Simulation summary

With HSE, we obtain for a silicon vacancy (V_Si) near the interface of SiO$_{2}$ with (110)-oriented Si$_{0.75}$Ge$_{0.25}$ coherently strained to silicon (8.7 Å into the Si0.75Ge0.25 from interface 1, at a site bonded to 3 Ge + 1 Si) (remark: one site in one model; one charge is only metastable; this method missed its lab check) a vertical transition level relative to the valence band maximum of Si$_{0.75}$Ge$_{0.25}$, q = -2 → -3 of 1.35 eV, a reorganization energy in the final charge state, q = -2 → -3 of 0.15 eV, a vertical transition level relative to the valence band maximum of Si$_{0.75}$Ge$_{0.25}$, q = -3 → -2 of 1.06 eV, a reorganization energy in the final charge state, q = -3 → -2 of 0.14 eV and a configuration-coordinate difference ΔQ between the -2 and -3 charge states of 3.5 amu^½ Å.